Calculations on Cr5B2P (I4/mcm) with r2SCAN yield a worst-axis ρ_0λ of 15.9 ×10⁻¹⁶ Ω m² and a transport spin polarization P_t of -20 %.